crystal, symmetry, system, functional, result
Cd2AuZr, "P4/mmm, tetragonal", -, SCAN, electronic DOS in a window of about ±0.2 eV centered on the Fermi energy 0.687 states/eV per atom; mean magnitude of the group velocity on the Fermi surface 5.098 10⁵ m/s
SOCl2, "P21/m, monoclinic", under 1 GPa, HSE03, calculated E_g^dir 4.478 eV
CaEu4Ba, "P4/mmm, tetragonal", -, SevenNet-0 (machine-learned potential), mean atomic volume 46.9 Å³/atom
Pb4SnS2Se3, "Imm2, orthorhombic", -, DFT-HSE06, mean atomic volume 27.9 Å³/atom